Task: estimate the r2SCAN result for the •Ga≡N3 defect near the interface of SiO2 on polar-face GaN (0.7 Å into the GaN from interface 1, the Ga face, (0001), of GaN against SiO2, total charge 0, reaction: Ga-H + H′2 → Ga-H′ + HH′) (remark: one path at one site in one model; an end point may not be fully relaxed; more than one step, with one saddle converged; not checked against measurements).
Answer: energy of the transition state relative to the neutral passivated site alone and H2 in the gas 1.18 eV

Q: What does HSE06 on r2SCAN geometries give for an O atom (bonded to 2 In and 2 Zn; 3.64 Å from the defect) at interstitial H (charge +1; as a hydroxyl; nearest metals Zn at 2.5 Å, In at 2.6 Å, Ga at 2.6 Å, In at 3.3 Å and Ga at 3.4 Å) in amorphous indium gallium zinc oxide with an atomic ratio of In:Ga:Zn = 4:2:3 (remark: such values missed their lab check; a learned potential made the glass; includes a lasting rearrangement of the glass)?
A: The quadrupole coupling C_Q of ¹⁷O is -2.84 MHz.

Task: estimate the ωB97X-D3(BJ) result for gaseous OsH3⁻ (triplet, anion of: osmium trihydride) (remark: a ground state's spin is unsure).
Answer: shortest Os-H distance (center to ligand) 1.635 Å, longest Os-H distance (center to ligand) 1.793 Å, smallest H-Os-H angle 72 degrees and largest H-Os-H angle 146 degrees

Q: What does HSE06 on r2SCAN geometries give for an O atom (bonded to 3 In and 1 Zn; 2.39 Å from the defect) at an O vacancy (charge +2; the missing O was bonded to 3 In and 1 Zn; nearest metals In at 2.2 Å, In at 2.6 Å, Zn at 2.7 Å, In at 2.7 Å and In at 3.3 Å) in amorphous indium gallium zinc oxide with an atomic ratio of In:Ga:Zn = 2:1:1 (remark: such values missed their lab check; a learned potential made the glass; includes a lasting rearrangement of the glass)?
A: The quadrupole coupling C_Q of ¹⁷O is -3.89 MHz.

Task: estimate the r2SCAN+rVV10 result for the reaction Ti* + NbF5(g) → [1 Nb in Ti's place, with 1 F adsorbed]* + TiF4(g) at a top Ti atom (originally bonded to 5 O) on pristine rutile TiO2(110) (lateral cell area of 1.15 nm²) (remark: not checked against measurements; sensitive to the slab's thickness).
Answer: reaction energy of the conversion -0.92 eV

Q: What does HSE06 give for the aluminum–zinc complex (AlSi–ZnSi) in diamond cubic silicon (space group Fd-3m, No. 227) (charge 0, spin 1/2, about Cs symmetry, nucleus: Al with 3 Si at 2.40 to 2.41 Å and 1 Zn at 2.88 Å, part of the defect, 4.02 Å from the atom with the most spin) (remark: the cell is far too small for this state; the isotropic part lacks core polarization)?
A: The isotropic ²⁷Al hyperfine coupling a is -6.96 MHz and the axial ²⁷Al hyperfine coupling b (A∥ = a + 2b) is 2.41 MHz.

Q: What does DD-PBE0 on HSE06 geometries give for a tin-on-zirconium substitution (SnZr) in monoclinic zirconium dioxide (space group P2_1/c, No. 14) (charge +1, spin 1/2, about C1 symmetry, nucleus: Zr with 7 O at 2.05 to 2.27 Å, 2.27 Å from the atom with the most spin) (remark: the isotropic part lacks core polarization)?
A: The axial ⁹¹Zr hyperfine coupling b (A∥ = a + 2b) is 0.52 MHz.

Task: estimate the rev-vdW-DF2 result for the atomic C adsorbate on the NiAl (110) facet terminated by both Al and Ni (1.4 × 10¹⁴ C atoms/cm², lowest-energy position) (remark: this method missed its lab check on pure metals).
Answer: adsorption energy (C taken from gaseous CH4 minus 2 H2, negative if exothermic) 2.04 eV

Task: estimate the B2GP-PLYP-D3(BJ)//ωB97X-D3(BJ) result for the gas-phase ion-pair formation e⁻ + IrCp(NCMe) → IrCp⁻ + MeCN⁺ + e⁻ (NCMe: acetonitrile) (remark: not checked against measurements).
Answer: thermochemical threshold energy at 0 K 12.83 eV

Q: What does rev-vdW-DF2//r2SCAN+rVV10 give for CF3C2H4SH adsorbed on bare W(110) slab (lateral cell area: 1.13 nm²) (remark: this method missed its lab check on desorption)?
A: The molecular adsorption energy (negative if bound) is -1.72 eV.

Task: estimate the ωB97M-V//ωB97X-D3(BJ) result for the SiF⁻ + OH dissociation channel of gas-phase SiF(OH)⁻ (remark: not checked against measurements; more diffuse functions might bind the anion more; the ion is at best metastable).
Answer: dissociation energy at 0 K 4.66 eV

Task: estimate the r2SCAN+rVV10 result for rock salt-type GaN:Zn,Nb (33.3% Zn, 16.7% Nb, relative to all cations) (fully relaxed, single Ga24Zn16Nb8N48 SQS).
Answer: volume per cation site 19.94 Å³

Q: What does r2SCAN+rVV10 give for the reaction Sn* + 2 AlCl3(g) → [2 Al in Sn's place, with 2 Cl adsorbed]* + SnCl4(g) at a top Sn atom (originally bonded to 5 O) on pristine rutile SnO2(110) (lateral cell area of 1.29 nm²) (remark: not checked against measurements; sensitive to the slab's thickness; the new atom lies far from the old one's site)?
A: The reaction energy of the conversion is -4.68 eV.

Task: estimate the ωB97M(2)//PBE0-D3(BJ) result for the gas-phase reaction Sr(Me-amd)2 + H2O → Sr(OH)(Me-amd) + HMe-amd (Me-amd: N,N'-dimethylacetamidinato) (remark: not checked against measurements; the saddle lies below the separated products; the reactants first form a complex; the barrier from the reactants' complex may be much higher).
Answer: activation enthalpy at 298 K (one step, from separated reactants) -67.9 kJ/mol

Task: estimate the r2SCAN result for the magnesium–vacancy complex (MgHf–VO) in HZO (HfZrO4) (space group Pc, No. 7) (polar orthorhombic phase, Hf and Zr in alternate (001) planes, charge 0, on the O site with 2 Hf at 2.04 to 2.13 Å and 1 Zr at 2.17 Å, atom: O with 2 Zr at 2.09 to 2.22 Å, 1 Mg at 2.12 Å and 1 Hf at 2.15 Å, 2.1 Å from the defect).
Answer: Bader charge of O (ground state) -1.38 e and change in the Bader charge of O (from the perfect crystal) -0.04 e

Q: What does B2GP-PLYP-D3(BJ)//ωB97X-D3(BJ) give for the gas-phase dissociative electron attachment e⁻ + SiHFClBr → SiFClBr + H⁻ (remark: not checked against measurements)?
A: The thermochemical threshold energy at 0 K is 3.35 eV.

Task: estimate the HSE06 result for an Al atom (bonded to 3 O at 1.75 to 1.85 Å and 1 N at 1.88 Å; 3.6 Å from the defect's centre; 0.8 Å into the amorphous Al2O3 from the interface at the N face (000-1) of Al0.25Ga0.75N) at an O vacancy (charge 0; 2.9 Å into the amorphous Al2O3 from the interface at the N face (000-1) of Al0.25Ga0.75N) in a stack of Al2O3/Al0.25Ga0.75N(0001) interface (remark: one small model of the interface; the glass has partly ordered).
Answer: intrinsic-atomic-orbital (IAO) charge of Al (ground state) 1.26 e

Task: estimate the ωB97X-D3(BJ) result for the bimolecular gas-phase insertion step SiF2 + MoOF4 → MoO(SiF3)F3.
Answer: Hirshfeld charge on the Mo in the product 0.95 e and Hirshfeld charge on the Si in the product 0.45 e

Q: What does HSE06 on r2SCAN geometries give for an In atom (bonded to 6 O; 2.65 Å from the defect) at interstitial H (charge +1; as a hydroxyl; nearest metals In at 2.6 Å, In at 2.7 Å, Ga at 2.9 Å, In at 3.0 Å and Ga at 3.1 Å) in amorphous In-Ga-Zn oxide (In:Ga:Zn = 3:1:2) (remark: such values missed their lab check, which had only other elements; a learned potential made the glass)?
A: The quadrupole coupling C_Q of ¹¹⁵In is -100 MHz.

Q: What does r2SCAN give for an In atom (neighbours O at 2.05, 2.07, 2.11 and 2.20 Å; H at 2.07 Å; nearest metal Zn at 3.05 Å; 2.07 Å from the defect) at interstitial H (charge 0; as H on metal; nearest metals Zn at 1.7 Å, In at 2.1 Å, In at 2.4 Å, In at 3.0 Å and In at 3.3 Å) in a-InZnO (In:Zn = 1:1) (remark: a learned potential made the glass; the structure isn't a minimum in HSE06; this method's Ga and In couplings were 30 to 70% too small in two measured radicals; the isotropic part lacks core polarization; this form is never the stable one in HSE06)?
A: The isotropic ¹¹⁵In hyperfine coupling is -132 MHz, the principal ¹¹⁵In hyperfine value (smallest in size) is -114 MHz, the principal ¹¹⁵In hyperfine value (middle in size) is -139 MHz and the principal ¹¹⁵In hyperfine value (largest in size) is -143 MHz.

Task: estimate the r2SCAN result for a free-standing 0.99 nm diameter [10-10] nanowire of TaN (space group P-6m2) (36 atoms per repeat, as Ta18N18) (remark: not checked against measurements; magnetic here, unlike the bulk, perhaps spuriously).
Answer: excess energy over the bulk crystal (0 K) 0.967 eV/atom and excess energy per nominal surface area (0 K) 3.54 J/m²

Q: What does r2SCAN+rVV10 give for GeH4 on a (2×1)-O overlayer at threefold hollows on Mo(110), θ_O = 1/2 ML (adsorbed as the whole molecule, 0.89 per square nanometre) (remark: not checked against measurements; at best metastable, as a reacted form is lower in r2SCAN+rVV10)?
A: The adsorption energy (negative if bound) is -0.48 eV.

Task: estimate the rev-vdW-DF2 result for the reaction Rh(C2H4)2(Cp)* → Rh(C2H4)(Cp)* + C2H4* on Rh(111) precovered with 3.8 NH per nm² (1.57 nm² cell) (remark: this method missed its lab check on clean surfaces' barriers; only an estimate, as no saddle converged).
Answer: activation barrier from the adsorbed reactant 1.13 eV and energy of the transition state less that on the clean surface, both relative to the gas 0.07 eV

Q: What does CCSD(T)//PBE0-D3(BJ) give for the gas-phase reaction Sn(OEt)4 + H2S → Sn(OEt)3(SH) + EtOH (remark: not checked against measurements; the barrier from the reactants' complex may be much higher)?
A: The activation enthalpy at 298 K (one step, from separated reactants) is 6.1 kJ/mol.

Q: What does r2SCAN give for interstitial H in beta-Ga2O3 (space group C2/m) (charge +1) (remark: such values missed their lab check, which had only other elements)?
A: The initial-state Ga 2p binding-energy shift from the perfect crystal (mean over 2 atoms 2.4 Å from the defect's centre) is 0.72 eV, the initial-state Ga 2p binding-energy shift from the perfect crystal (mean over 2 atoms 2.5 Å from the defect's centre, the lower in value of 2 sorts there) is 0.54 eV, the initial-state Ga 2p binding-energy shift from the perfect crystal (one atom 2.5 Å from the defect's centre, the higher in value of 2 sorts there) is 0.60 eV and the initial-state Ga 2p binding-energy shift from the perfect crystal (one atom 2.6 Å from the defect's centre) is 0.50 eV.

Q: What does CCSD(T)//ωB97X-D3(BJ) give for gaseous MoO2ClI (name: chloroiododioxomolybdenum) (remark: not checked against measurements; includes a large, rough spin-orbit shift)?
A: The adiabatic ionization energy is 10.04 eV.

Q: What does scalar-relativistic PBE0 give for a single gas-phase pair of neutral P and Ir atoms (zero of energy at infinitely separated atoms, lowest electronic state obtained) (remark: not checked against measurements; lacks spin-orbit coupling, which matters here)?
A: The interaction energy (1.5 Å apart) is 5.342 eV, the interaction energy (1.6 Å apart) is 0.675 eV, the interaction energy (1.8 Å apart) is -3.496 eV and the interaction energy (2 Å apart) is -4.104 eV.

Q: What does PBEsol on rescaled r2SCAN geometries give for a substrate-free layer, 2.32 nm thick, parallel to the (110) plane of ruthenium aluminide (RuAl) (space group Pm-3m, No. 221) (11-atomic-layer-thick film) (remark: this method missed its lab check on elements' work functions)?
A: The work function is 4.82 eV.

Q: What does PBE0-D4//rev-vdW-DF2 give for solid Al2(C4H10NO)2(Me)4 (C4H10NO has SMILES CNCCC[O-]) (crystalline molecular solid, P21/c symmetry, primitive-cell Z = 2) (remark: the same calculation in rev-vdW-DF2 missed its lab check on differences between like compounds; melting and decomposition are ignored; this method overstates metal-organics' vapor pressures, on average over tenfold)?
A: The log10 of the vapor pressure in Pa (25 °C) is -2.6, the log10 of the vapor pressure in Pa (100 °C) is 1.3, the log10 of the vapor pressure in Pa (150 °C) is 3.2, the log10 of the vapor pressure in Pa (200 °C) is 4.6 and the sublimation temperature at a vapor pressure of 1 Torr is 393 K.

Task: estimate the ωB97M-V without VV10//ωB97X-D3(BJ) result for gaseous Si(nPr)Cl2 (name: dichloro(propyl)silicon) (remark: not checked against measurements).
Answer: mean static electronic polarizability 14.2 Å³

Q: What does PBEsol give for Li5Ni3N3 (space group P-62m, No. 189) (remark: not checked against measurements)?
A: The product ρλ of resistivity and mean free path (constant mean free path, along a) is 183 ×10⁻¹⁶ Ω m², the product ρλ of resistivity and mean free path (constant mean free path, along c) is 3.95 ×10⁻¹⁶ Ω m² and the product ρλ of resistivity and mean free path (constant mean free path, averaged over directions) is 11.4 ×10⁻¹⁶ Ω m².

Q: What does r2SCAN+rVV10 give for vacancy-compensated Sc-doped Pca2₁ ZrO2, Sc on 6.25% of cation sites and vacancies on 1.56% of O sites ((001)-oriented film at +1% biaxial strain, single Zr30Sc2O63 special quasirandom structure)?
A: The mean Bader charge of Sc is 2.12 e, the mean Bader charge of Zr is 2.69 e and the mean Bader charge of O is -1.35 e.